Computed values

marcasite-type FeSe2 (Pnnm); DFT (PBE); bulk modulus B0 116 GPa; vs experiment: bulk modulus = 114.1 GPa (marcasite, single crystal, 298 K, third-order Birch-Murnaghan fit, K0' fixed at 4.6, single-crystal X-ray diffraction)
Sc4CN3 (Pm-3m); DFT (PBEsol); bulk modulus B0 199 GPa
Cr3InN4 (Pm-3m); DFT (PBE) (remark: not the ground state); bulk modulus B0 206 GPa
ordered ScCl1.5Br1.5 (R3); SevenNet-0+D3(BJ) (machine-learned potential); bulk modulus B0 12 GPa
wurtzite SiGe (P63mc); Tersoff (force field); bulk modulus B0 86 GPa
HfTaV4 (R-3m); PET-MAD-S 1.6 (machine-learned potential); bulk modulus B0 135 GPa
AgZn (P-6m2); DFT (PBEsol); bulk modulus B0 109 GPa
ScVAlC (P-6m2); PET-OMat-S (machine-learned potential); bulk modulus B0 111 GPa